[HSE06-D3//r2SCAN+rVV10] NH3 on F/H-terminated GaN(10-10) (one F atop every surface Ga, one H atop every surface N), associative (non-dissociative) adsorption at 1.01 nm⁻² (remark: not checked against measurements): binding energy to the surface (negative if bound) = -0.70 eV
[rev-vdW-DF2//r2SCAN+rVV10] Sn(NMe2)4 adsorbed on bare Si0.5Ge0.5(100), with buckled dimers (p(2×2)), associative (non-dissociative) adsorption at 0.82 nm⁻² (remark: the same calculation in r2SCAN+rVV10 missed its lab check; one random arrangement of the alloy; at best metastable, as a reacted form is lower in r2SCAN+rVV10): binding energy to the surface (negative if bound) = -1.65 eV
[RPBE//rev-vdW-DF2] Al(C2H5)3 adsorbed on Al-terminated θ-CuAl2(001) precovered with 15.7 Al per nm², 1.46 nm² cell (remark: the same calculation in rev-vdW-DF2 missed its lab check on clean surfaces): ΔE_ads (negative for stable adsorption) = 0.08 eV, ΔE_ads relative to the clean surface (positive = weaker adsorption) = 0.09 eV
[ωB97M-V//r2SCAN+rVV10] Hf(NEt2)4 adsorbed on amorphous SiO2 with 4.1 F per nm², coverage 0.69 per nm², intact (remark: not checked against measurements; one small patch, and a learned potential made the glass; the surface is metastable, as it has a lower form): binding energy to the surface (negative if bound) = -1.50 eV
[r2SCAN+rVV10] NMe3 adsorbed on amorphous HfO2 with 6.7 OH per nm², coverage 0.84 per nm², intact (remark: not checked against measurements; one small patch, and a learned potential made the glass): binding energy to the surface (negative if bound) = -1.22 eV
[r2SCAN+rVV10] AlMe2Cl adsorbed on Ge(100)-(2×1), with one SH and one H on each dimer, and every SH on the same side of the row, associative (non-dissociative) adsorption at 0.78 nm⁻² (remark: not checked against measurements; counts from the monomer, though the vapour can be largely dimers): binding energy to the surface (negative if bound) = -1.02 eV
[RPA@PBEsol//r2SCAN+rVV10] HfCl4 on clean Ru(0001), associative (non-dissociative) adsorption at 0.99 nm⁻² (remark: not checked against measurements): binding energy to the surface (negative if bound) = -2.38 eV
[RPA@PBEsol//r2SCAN+rVV10] HF on a Si(100)-(2×1) slab whose dimers each hold one NH2 and one H, with all NH2 on the same side of the row, associative (non-dissociative) adsorption at 0.85 nm⁻² (remark: not checked against measurements): binding energy to the surface (negative if bound) = -0.60 eV
[r2SCAN+rVV10] SiMe3(NMe2) adsorbed on β-Si3N4(0001) with 6.0 F and 6.0 NH per nm², coverage 0.67 per nm², intact (remark: not checked against measurements): binding energy to the surface (negative if bound) = -0.52 eV
[optB88-vdW//rev-vdW-DF2] Co(EtCp)2 adsorbed on Si-terminated CoSi2(111) (remark: the same calculation in rev-vdW-DF2 missed its lab check): ΔE_ads (negative for stable adsorption) = -1.95 eV, reaction energy of formation from solid cobalt, gaseous CH4 and gaseous H2 = 12.54 eV
[rev-vdW-DF2] NH2/TiN(100) adsorption system with a bare substrate, associative (non-dissociative) adsorption at 0.86 nm⁻² (remark: the same calculation in r2SCAN+rVV10 missed its lab check): binding energy to the surface (negative if bound) = -2.93 eV
[ωB97M-V//r2SCAN+rVV10] SiH2Cl2 on the clean bixbyite In2O3(111) surface, associative (non-dissociative) adsorption at 0.56 nm⁻² (remark: not checked against measurements; at best metastable, as a reacted form is lower in r2SCAN+rVV10): binding energy to the surface (negative if bound) = -1.01 eV
[r2SCAN+rVV10//rev-vdW-DF2] MoH2Cp2 adsorbed on Si-terminated Mo5Si3(110) (remark: the same calculation in rev-vdW-DF2 missed its lab check): ΔE_ads (negative for stable adsorption) = -1.71 eV, reaction energy of formation from solid molybdenum, gaseous CH4 and gaseous H2 = 11.46 eV
[RPBE//rev-vdW-DF2] IrH(PF3)4 adsorbed on Ir(111) with an P precoverage of 5.0 nm⁻², supercell area of 1.61 nm² (remark: the same calculation in rev-vdW-DF2 missed its lab check on clean surfaces): ΔE_ads (negative for stable adsorption) = 0.37 eV
[r2SCAN+rVV10] SiMe4 adsorbed on a free sheet of graphene, associative (non-dissociative) adsorption at 0.77 nm⁻² (remark: not checked against measurements): binding energy to the surface (negative if bound) = -0.33 eV
[RPBE-D3//r2SCAN+rVV10] CoCp(CO)2 adsorbed on fluorinated wurtzite ZnO(10-10), with 11.9 F per nm², associative (non-dissociative) adsorption at 0.75 nm⁻² (remark: not checked against measurements; the surface is metastable, as it has a lower form; a bond of the surface opens): binding energy to the surface (negative if bound) = -1.09 eV
[vdW-DF2] atomic O adsorbed on bare TaC(100), coverage 0.78 per nm² (remark: the same calculation in r2SCAN+rVV10 missed its lab check; a bond of the surface opens): binding energy to the surface (negative if bound) = -6.40 eV, adsorption energy referenced to half a gas-phase O2 molecule = -3.71 eV
[optB88-vdW//rev-vdW-DF2] WOI3/W(110) adsorption system (remark: the same calculation in rev-vdW-DF2 missed its lab check; some starts fell apart, so it may be short-lived): ΔE_ads (negative for stable adsorption) = -5.99 eV, ΔEf [W(s), HI(g), H2O(g), H2(g) reference] = -6.77 eV
[ωB97M-V//r2SCAN+rVV10] hexafluorobutadiene adsorbed on a free monolayer of WSe2, associative (non-dissociative) adsorption at 0.66 nm⁻² (remark: not checked against measurements): binding energy to the surface (negative if bound) = -0.45 eV
[ωB97M-V//r2SCAN+rVV10] FeCp2 adsorbed on hydroxylated α-Al2O3(0001), with 15.3 bridging OH per nm², coverage 0.73 per nm², intact (remark: not checked against measurements): binding energy to the surface (negative if bound) = -0.80 eV
[RPBE//rev-vdW-DF2] SiH3N(CH3)2/Mo(111) adsorption system (remark: the same calculation in rev-vdW-DF2 missed its lab check; some starts fell apart, so it may be short-lived): ΔE_ads (negative for stable adsorption) = -1.17 eV, formation energy referenced to gas-phase CH4, NH3, SiH4 and H2 = 0.96 eV
[HSE06-D3//r2SCAN+rVV10] SiH(NMe2)3 adsorbed on AlN(0001), with NH2 on three in four of the top Al atoms and NH3 on the rest, associative (non-dissociative) adsorption at 1.00 nm⁻² (remark: not checked against measurements; the slab has an unscreened polarization field): binding energy to the surface (negative if bound) = -0.69 eV
[r2SCAN+rVV10//rev-vdW-DF2] SiH4 adsorbed on the silicon-terminated (112) face of tetragonal MoSi2 already covered with 12.1 oxygen atoms per square nanometer, supercell area of 1.24 nm² (remark: the same calculation in rev-vdW-DF2 missed its lab check on clean surfaces; the surface itself rearranges; the layer has a lower arrangement that the search missed; may include a further rebuilding of the surface): ΔE_ads (negative for stable adsorption) = -0.43 eV
[r2SCAN+rVV10] Ti(OiPr)4 adsorbed on a free monolayer of h-BN, associative (non-dissociative) adsorption at 0.74 nm⁻² (remark: not checked against measurements): binding energy to the surface (negative if bound) = -0.89 eV